Within r2SCAN ΔSCF, the Vac_N-Ti_Si complex in β-Si3N4 (charge -1, on the N site with 3 Si at 1.73 Å, atom: Si with 3 N at 1.78 to 1.81 Å, 1.6 Å from the defect) (remark: such values missed their lab check; the frozen core may make Si's shifts 10 to 20% too large) is found to have a Si 2p BE shift vs. pristine crystal of -1.73 eV, a Si 2p initial-state CLS vs. defect-free bulk of -1.22 eV and a ΔE_B(Si 2p) due to final-state effects (vs. the pristine host) of -0.51 eV. gaseous SiH3(hfac) (hfac: hexafluoroacetylacetonato) was studied in PBE0-D3(BJ), where its dipole moment of the molecule, μ equals 0.81 D, its highest occupied molecular orbital eigenvalue, ε_HOMO equals -8.46 eV, its calculated HOMO-LUMO separation equals 5.50 eV, its zero-point energy (ZPE) equals 244.7 kJ/mol, its S°_298 equals 498 J/(mol K) and its harmonic frequency of the strongest IR band equals 1243 cm^-1. Within ωB97X-D3(BJ), O + SiH(CH3)3 → OH + SiH(CH2)(CH3)2 (abstraction, gas phase) is found to have a 298 K reaction entropy at 1 bar of 41.0 J/(mol K) and a ΔZPE_rxn of -14.2 kJ/mol. Within rev-vdW-DF2, a bilayer of WSSe (S-W-Se from the bottom) midway between AbA BcB and AbA CaC stacking (site letters run upward through the stack, cations lowercase and anions uppercase) (remark: not checked against measurements; sensitive to the choice of valence shells) is found to have an E − E(AbA BcB) of 19.51 meV per unit cell and a van der Waals gap (distance between facing atomic planes) of 3.230 Å. A Ga atom (bonded to 5 O at 1.90 to 1.97 Å) in amorphous In-Ga-Zn-O (In:Ga:Zn = 10:1:1) (melt-quench model no. 3, without defects) was studied in HSE06 on r2SCAN geometries (remark: such values missed their lab check; a learned potential made the glass), where its nuclear quadrupole coupling constant C_Q of ⁷¹Ga equals 15.2 MHz. Within DD-RSH-CAM, Cu on B's site in c-BN (remark: this method missed its lab check on levels) is found to have a zero-phonon line for electron capture in charge state 0 of 4.58 eV, an E_rel (e⁻ capture at q = 0) of 0.52 eV, a ⟨ħω⟩ (e⁻ capture, initial q = 0) of 126 meV, a lower bound to the Huang-Rhys S factor for electron capture at a centre in charge state 0 of 4.1, a classical NMP barrier (e⁻ capture, initial charge state 0) of 7.98 eV and a PL peak position for radiative electron capture by the 0 charge state of 4.06 eV. CHC on Al/Sc-terminated Al3Sc(111) with 13.8 preadsorbed Al atoms/nm² (A = 1.16 nm²) was studied in rev-vdW-DF2 (remark: this method missed its lab check on clean surfaces), where its formation energy referenced to gas-phase CH4 and H2 equals 2.89 eV and its change in adsorbate binding energy from the clean surface (positive = weakened, negative = strengthened) equals -0.08 eV. Within B2GP-PLYP-D3(BJ)//ωB97X-D3(BJ), the dipolar dissociation (DD) channel e⁻ + SnCl(NH2) → Cl⁻ + [Sn(NH2)]⁺ + e⁻ (gas phase) (remark: not checked against measurements) is found to have a reaction threshold energy from thermochemistry at 0 K of 7.14 eV. the reaction Rh(EtCp)(chd)* → Rh(EtCp)* + chd* on Rh(111) (chd: 1,3-cyclohexadiene) was studied in harmonic transition-state theory on RPBE//rev-vdW-DF2 (remark: a much lower path may exist; DFT didn't follow the whole path), where its log10 of the reverse reaction rate per site in s⁻¹ at unit coverages and 300 °C equals -25.1 and its log10 of the reaction probability per gas-surface collision at 300 °C equals -33.4. The reaction Si-C + NH3 → Si-NH2 + H-C of one molecule with one Si-C bond in hydrogen-free silicon oxycarbide glass with 9 atomic percent carbon (simulated as Si42C10O64) (at one 1.89 Å bond picked as typical, with the attacked Si bonded to 2 O and 2 C, and the leaving C to 4 Si at angles of 84°, 103° and 112° to the bond, in the product) was studied in r2SCAN+rVV10 (remark: the glass is a bond-switching model; other bonds change too), where its net Bader charge of the silicon atom under attack equals 3.08 e, its Bader effective charge of the departing C atom equals -2.02 e, its partial charge (Bader) on the molecule's N equals -1.76 e and its QTAIM charge of the transferred H atom equals 0.07 e. Within optB88-vdW//rev-vdW-DF2, the reaction AlH2(dmap)* → AlH2* + dmap* on Cu(111) (dmap: 1-dimethylamino-2-propoxide) (remark: this method puts whole depositions too far uphill) is found to have a reaction energy at infinite separation of the adsorbed species of 1.27 eV. HCOOH(a) → CHOH(a) + O(a) on the Mo(110) facet was studied in optB88-vdW//rev-vdW-DF2 (remark: not checked against measurements), where its reaction energy at infinite separation of the adsorbed species equals -1.10 eV. Within r2SCAN+rVV10, NO on Se's site in free-standing monolayer 2H-WSe2 (remark: a lower bound, as the guest's own compounds aren't counted; not checked against measurements) is found to have an E_form (neutral), W-rich, N from N2(g) and O from O2(g) of 0.06 eV and an E_form (neutral), Se-rich, N from N2(g) and O from O2(g) of 0.87 eV. acetylacetone (enol) adsorbed on fluorinated α-Al2O3(0001), with 15.3 bridging F per nm² (adsorbed as the whole molecule, 0.73 per square nanometre) was studied in r2SCAN+rVV10, where its deformation energy of the substrate equals 0.01 eV, its molecular deformation energy on adsorption equals 0.00 eV, its interaction energy (E_int) of the distorted fragments, adsorbate and surface equals -0.48 eV and its E_c^nl contribution to E_ads equals -0.34 eV. Within r2SCAN+rVV10, the reaction Si-O + H2 → Si-H + H-O of one molecule with one Si-O bond in fluorinated silicate glass (SiOF) containing 7 at.% F (Si36F8O68 cell) (at one 1.62 Å bond picked for a low transition state, with the attacked Si bonded to 1 F and 3 O, and the leaving O to 2 Si at an angle of 135° to the bond, at the transition state) (remark: the glass is a bond-switching model) is found to have an imaginary-mode wavenumber with the rest of the host held rigid of 1100 cm^-1, a separation between the Si under attack and the departing O of 1.92 Å, a d(Si–H) between the attacked atom and the attacking atom from the molecule of 1.64 Å, an interatomic distance between the reacting molecule's attacking H and the migrating H of 0.99 Å and an interatomic distance between the departing O and the migrating H of 1.26 Å. An O atom (neighbours In at 2.06 Å (which has 5 O), In at 2.07 Å (6 O), In at 2.10 Å (6 O)) in amorphous In-Ga oxide (In:Ga = 3:1) (defect-free, quenched sample 4, 1 eV broadening, energy scale calibrated to ZnO's measured peak) was studied in r2SCAN with a full core hole (remark: such values missed their lab check; a learned potential made the glass), where its onset energy of the oxygen K-edge NEXAFS spectrum at the 0.25 Mb level equals 531.38 eV, its O K-edge absorption centroid position in the 528–548 eV window equals 538.22 eV, its energy of the 1st of 2 peaks in the oxygen K-edge X-ray absorption spectrum equals 533.3 eV and its energy position of oxygen K-edge XANES peak 2 of 2 equals 538.6 eV. A Zn atom (bonded to 5 O; to 4 O without the defect; 3.71 Å from the defect) at an O vacancy holding one H (charge -1; as H on metal; the missing O was bonded to 1 In and 2 Ga; nearest metals Ga at 1.5 Å, Zn at 1.6 Å, Zn at 2.3 Å, Ga at 2.5 Å and Ga at 3.0 Å) in InGaZnO4 with an amorphous structure was studied in r²SCAN (remark: not checked against measurements; a learned potential made the glass; metals trap two of the electrons, and in HSE06 such forms are almost never as stable as charge +1; without the cell's charged background, about 0.2 eV higher per unit of positive charge; with the core hole its sign may differ), where its initial-state contribution to the Zn 1s binding energy shift from the average over Zn atoms in the defect-free film equals -0.05 eV and its initial-state Zn 1s core-level binding energy shift relative to the same atom in the defect-free structure equals -0.09 eV. Within ωB97M-V//ωB97X-D3(BJ), O⁺ formation from ZnO⁺ by Zn loss in the gas phase (remark: not checked against measurements) is found to have a fragmentation energy at 0 K of 6.03 eV. polar orthorhombic (Pca21) Hf0.5Zr0.5O2 with Gd on 6.25% of the cation sites and compensating vacancies on 1.56% of the O sites ((001) film at -3% biaxial strain, one quasi-random Hf15Zr15Gd2O63 cell, single domain, axis 1 the long one and 3 along the polarization as counted from fluorite) was studied in r2SCAN+rVV10 (remark: not checked against measurements), where its elastic modulus C11 equals 453 GPa, its elastic modulus C22 equals 373 GPa, its elastic modulus C33 equals 417 GPa, its elastic modulus C23 equals 150 GPa, its elastic modulus C13 equals 149 GPa and its elastic modulus C12 equals 211 GPa. One impact of a neutral 35 eV Ar atom on bare MgO(100) (incident along the normal, on a line that passes 1.09 Å from O at the top and 1.11 Å from Mg at the top, slab at 0 K, depths below the host's highest atom, negative above it) was studied in r2SCAN molecular dynamics (remark: the total energy wasn't well conserved; one trajectory, not a mean), where its kinetic energy of the target slab 239.3 fs into the simulation equals 9.84 eV. InAs:Sc (F-43m, [Sc] = 1.1×10²¹ cm⁻³, 6.25% of the In sublattice) (neutral dopant repeated periodically, cell clamped at the dopant-free r2SCAN+rVV10 lattice, SO coupling ignored) was studied in LAK on r2SCAN geometries (remark: not checked against measurements), where its center of gravity of the scandium d level in the conduction band referenced to the valence band maximum equals 2.59 eV, its lower edge of the Sc d level in the conduction band relative to the VBM equals 1.99 eV, its upper edge of the scandium d resonance in the conduction band with respect to the valence-band maximum equals 3.96 eV, its occupancy of the Sc d level in the conduction band equals 0.0 % and its projection of the conduction-band Sc d level onto the Sc atom equals 47 %. an N dangling bond (backed by two Si and one Al) near the interface of Si3N4 on the polar faces of Al0.25Ga0.75N (1.1 Å into the amorphous Si3N4 from interface 1, the metal face, (0001), of Al0.25Ga0.75N against Si3N4) was studied in HISS (remark: one site in one model; the carrier is trapped on other atoms nearby; the same calculation in HSE06 missed its lab check), where its defect transition level (0/-1) above E_V of Al0.25Ga0.75N equals 1.54 eV. The Ga_As defect in cubic GaAs (charge -1, spin 1/2, about C3v symmetry, nucleus: As with 4 Ga at 2.44 to 2.48 Å, 3.95 Å from the atom with the most spin, mean of 3 alike) was studied in PBEsol on HSE06 geometries, where its C_Q(⁷⁵As) equals -14.6 MHz and its spin density integrated over the atom's Voronoi cell equals 0.036 electrons. Within r2SCAN+rVV10, an inhibitor layer of butyl(dimethylamino)dimethylsilane (bound by SiMe2(nBu)(NMe2) + H* → SiC6H15* + C2H7N) on a-SiO2 with a surface OH coverage of 4.1 per nm² (1.45 nm² periodic slab, molecular surface concentration 0.7 nm⁻²) (remark: one patch of a glass that a learned potential made; the slab has a lower form) is found to have an energy of the highest occupied electronic state of the slab with respect to the vacuum level of -7.10 eV and a vacuum-referenced conduction band minimum (CBM) of the slab of -1.60 eV. Within r²SCAN, polar orthorhombic ZrO2 (space group 29) with cation-site In at 6.25% and compensating O vacancies on 1.56% of the O sublattice (fully relaxed Zr30In2O63 supercell, one special quasi-random structure) (remark: not checked against measurements) is found to have a Hill average of the bulk modulus, K_H of 203 GPa and an isotropic aggregate shear modulus, (G_V + G_R)/2 of 98 GPa. Within optB86b-vdW, a bilayer of WSSe (Se-W-S from the bottom) on MoSSe (Se-Mo-S from the bottom) in AbA CbC stacking (stacking notation starts at the bottom, capitals mark anions, common in-plane lattice imposed on the layers) (remark: not checked against measurements) is found to have a calculated bandgap energy of 0.81 eV. Within r2SCAN+rVV10, the As_Sb defect in rhombohedral Sb2Te3 [R-3m, No. 166] is found to have a Bader charge of the As atom in charge state 0 of 0.22 e. Within rev-vdW-DF2, a bilayer of α-In2Se3-type Ga2S3 (fourfold side down) on α-In2Se3-type Ga2S3 (fourfold side up) sliding from AcBbA BcCaB to AcBbA CaAbC stacking (site letters run upward through the stack, cations lowercase and anions uppercase) (remark: not checked against measurements; sensitive to the choice of valence shells; a change to the β form may be easier than sliding) is found to have a potential energy barrier for sliding one layer over the other of 14.10 meV per unit cell and an interlayer sliding barrier per unit area of 1.245 meV/Å². A C atom (in C2H3O2; bonded to 2 O and C) of reacted acetic acid (split into C2H3O2 (on Hf) and H (on O)) on hydroxylated (-111) facet of m-HfO2 bearing 2.3 terminal and 2.3 bridging OH groups plus 2.3 adsorbed H2O per nm² (adsorbed at a surface density of 0.76 × 10¹⁴ per cm²) was studied in PBEsol ΔSCF on r2SCAN+rVV10 geometries (remark: its lab check passed, but had no case like this; other products may be lower; less sure, as electrons probably drifted into a level that the hole pulls down), where its BE(C 1s) relative to E_vac of the surface prior to adsorption (single-line experimental calibration) equals 293.41 eV. Within BEEF-vdW on rescaled rev-vdW-DF2 geometries, Ru_Al in RuAl(100) (Al-terminated, top-plane site) (remark: the same calculation in rev-vdW-DF2 missed its lab check on pure metals; magnetic, but relaxed without spin; reference state: magnetic, but relaxed without spin) is found to have an impurity segregation energy, E(this site) − E(same site type 5.8 Å deep) of 0.32 eV. An In atom (bonded to 5 O; 2.73 Å from the defect) at interstitial H (charge +1; as a hydroxyl; nearest metals Zn at 2.5 Å, Zn at 2.6 Å, Ga at 2.7 Å, In at 2.7 Å and In at 2.9 Å) in amorphous In-Ga-Zn-O (In:Ga:Zn = 2:2:1) was studied in r²SCAN (remark: not checked against measurements; a learned potential made the glass; without the cell's charged background, about 0.2 eV higher per unit of positive charge; with the core hole its sign may differ), where its initial-state contribution to the In 1s binding energy shift from the average over In atoms in the defect-free film equals 0.24 eV and its initial-state In 1s core-level binding energy shift relative to the same atom in the defect-free structure equals 0.33 eV. The reaction H* + Cl* → HCl(g) (recombinative desorption) at neighbouring atoms of two dimers in one row (Ge-H and Sn-Cl) on otherwise adsorbate-free Ge(001)-(2×1) (surface supercell of 2.56 nm²) was studied in RPBE//r2SCAN+rVV10 (remark: r2SCAN+rVV10 missed its lab check on barriers; the saddle may be that of another motion), where its E_a equals 1.11 eV, its reverse barrier from the adsorbed products equals 0.07 eV and its energetic span of the reaction path, desorption included (largest rise from any state to a later one) equals 1.11 eV.